HSEsol run on rutile GeO2 (space group P42/mnm) finished: computed band gap Eg = 3.04 eV; vs experimental value: band gap = 4.6 eV (rutile)